First-principles data

tetragonal potassium copper sulfide KCu$_{4}$S$_{3}$ (space group P4/mmm)
functional: DFT-r2SCAN
net magnetic moment: 0.00 μB/atom

orthorhombic lanthanum niobium nitride LaNb$_{2}$N$_{4}$ (space group Cmcm)
functional: DFT-r2SCAN
net magnetic moment: 0.00 μB/atom

rhombohedral Cu$_{3}$Zr$_{4}$N$_{4}$S$_{4}$ (space group R-3m)
functional: DFT-r2SCAN
net magnetic moment: 0.00 μB/atom

rhombohedral bismuth indium telluride BiIn$_{4}$Te$_{3}$ (space group R-3m)
functional: r²SCAN+rVV10
net magnetic moment: 0.00 μB/atom